{"compound": "Na4CdO3", "space_group": "P-1, triclinic", "method": "r2SCAN+rVV10", "crystallographic density Dx [g/cm^3]": 3.56, "signed distance to the hull of all other phases (positive above) [meV atom⁻¹]": 30, "cohesive energy per atom [eV/atom]": 3.16}
{"compound": "TlAuO2", "space_group": "Cmcm, orthorhombic", "method": "r2SCAN meta-GGA", "crystallographic density Dx [g/cm^3]": 9.41, "signed distance to the hull of all other phases (positive above) [meV atom⁻¹]": 139, "cohesive energy per atom [eV/atom]": 3.20}
{"compound": "9R-barium ruthenium trioxide", "method": "r2SCAN meta-GGA", "crystallographic density Dx [g/cm^3]": 6.89, "signed distance to the hull of all other phases (positive above) [meV atom⁻¹]": -25, "cohesive energy per atom [eV/atom]": 5.41, "DOS at the Fermi level [per eV per atom]": 0.19}
{"compound": "TiRuO4", "space_group": "Cc, monoclinic", "method": "r2SCAN+U", "crystallographic density Dx [g/cm^3]": 5.58, "signed distance to the hull of all other phases (positive above) [meV atom⁻¹]": 40}